First-principles data

- gaseous B(SiH3), name: (silyl)boron: binary-encounter-Bethe (BEB) theory on G0W0 levels//ωB97X-D3(BJ) (remark: not checked against measurements; a structure keeps a stray imaginary mode) total electron impact ionisation cross-section at 70 eV 7.18 Å², total electron impact ionisation cross-section at 100 eV 6.59 Å², total electron impact ionisation cross-section at 200 eV 4.80 Å², total electron impact ionisation cross-section at 500 eV 2.64 Å², total electron impact ionisation cross-section at 1000 eV 1.56 Å²
- gaseous WH2F3, name: trifluorodihydridotungsten: binary-encounter-Bethe (BEB) theory on G0W0 levels//ωB97X-D3(BJ) (remark: not checked against measurements) total electron impact ionisation cross-section at 70 eV 8.66 Å², total electron impact ionisation cross-section at 100 eV 9.00 Å², total electron impact ionisation cross-section at 200 eV 7.94 Å², total electron impact ionisation cross-section at 500 eV 5.10 Å², total electron impact ionisation cross-section at 1000 eV 3.21 Å²
- gaseous SiHF, name: fluorosilylene: binary-encounter-Bethe (BEB) theory on G0W0 levels//ωB97X-D3(BJ) (remark: not checked against measurements) total electron impact ionisation cross-section at 70 eV 4.79 Å², total electron impact ionisation cross-section at 100 eV 4.67 Å², total electron impact ionisation cross-section at 200 eV 3.77 Å², total electron impact ionisation cross-section at 500 eV 2.26 Å², total electron impact ionisation cross-section at 1000 eV 1.38 Å²
- gaseous LaCp2(SH), name: bis(cyclopentadienyl)(sulfanyl)lanthanum: binary-encounter-Bethe (BEB) theory on G0W0 levels//ωB97X-D3(BJ) (remark: not checked against measurements) total electron impact ionisation cross-section at 70 eV 34.7 Å², total electron impact ionisation cross-section at 100 eV 33.1 Å², total electron impact ionisation cross-section at 200 eV 25.5 Å², total electron impact ionisation cross-section at 500 eV 14.7 Å², total electron impact ionisation cross-section at 1000 eV 8.81 Å²